Computed values

compound, space group, theory, lowest ω_opt(Γ) (< 0 if imaginary) [cm-1]
Al2Se5, "C2/m, #12", rVV10, 18.42